Computed values

Q: What does PBE give for ScTe2Sb3Se (space group R3m) (-3% biaxial strain in the (10-10) plane, other dimensions held) (remark: doubtful)?
A: The DOS near EF (about ±0.2 eV) is 0.156 states/eV per atom.